DFT results

Formula & System & Theory & Remark & Result \\
\hline
near-interface H interstitial in Si₃N₄/Si(001) & bonded to 2 Si (charge +1) or 1 Si (charge -1), 7.2 Å into Si from interface 1 & hybrid DFT (HSE06) & one site in one model; this method missed its lab check & trap energy ET − EV for the +1/-1 transition, referenced to the Si valence band 0.81 eV; CTL (+1/-1) depth below the Si CBM 0.32 eV; Et − Ev (+1/-1), a-Si₃N₄ 2.36 eV; (+1/-1) charge transition level below the CBM of amorphous Si₃N₄ 2.08 eV \\
undercoordinated Si atom with two Si neighbours and one O neighbour near the interface of a La-doped HfO₂/SiO₂ stack on Si(001) & 0.5 Å beneath the top (001) surface of Si in contact with SiO₂, interface 1 & HISS & one site in one model; the same calculation in HSE06 failed its lab check & trap energy ET − EV for the +1/0 transition, referenced to the Si valence band 0.33 eV \\
an O dangling bond (backed by one Si) near the interface of SiO2 on Si(001) (model 2) & 3.8 Å into the amorphous SiO2 from interface 2 & HISS & one site in one model; one charge is only metastable; its depth differs with its charge; the same calculation in HSE06 missed its lab check & trap energy ET − EV for the 0/-1 transition, referenced to the Si valence band -0.08 eV \\
oxygen vacancy near the Al₂O₃/Si(001) interface & Si(001)/a-Al₂O₃, lower interface (#2), 3.8 Å into the Al₂O₃, bonded to 3 Al & TASK & one site in one model; one charge is only metastable; includes a wider rearrangement of the stack; not converged with the cell's size; the same calculation in HSE06 missed its lab check & trap energy ET − EV for the +1/0 transition, referenced to the Si valence band -0.04 eV \\
Si₄O₅N₂/Si(001) & Si dangling bond (backed by three Si, a centre of the Pb family) with added S near the interface, located in Si, interface 1 at a distance of 0.9 Å & hybrid DFT (HSE06) & one site in one model; a lower structure may be missing; the passivant also bonds to other atoms; a nearby site is lower; a lower state of another sort isn't counted; includes a wider rearrangement of the stack; this method missed its lab check & trap energy ET − EV for the +1/-1 transition, referenced to the Si valence band 0.96 eV \\
near-interface H interstitial in HfO₂/Si(001) & 3.7 Å deep in the Si from interface 1, upper Si(001) surface facing HfO₂, bonds to 2 Si at charge +1 vs. 1 Si at charge -1 & DFT (r2SCAN) & one site in one model; a metastable level in HSE06; the same calculation in HSE06 missed its lab check & trap energy ET − EV for the +1/0 transition, referenced to the Si valence band 0.52 eV \\
Si dangling bond (three Si back bonds) near the interface of Hf₀.₅Zr₀.₅O₂/SiO₂/Si(001) & 0.7 Å from the bottom SiO₂/Si(001) interface (interface 4), on the Si side & DFT (r2SCAN) & one site in one model; one charge is only metastable; a lower electronic state wasn't relaxed; the same calculation in HSE06 failed its lab check & trap energy ET − EV for the +1/0 transition, referenced to the Si valence band -0.20 eV \\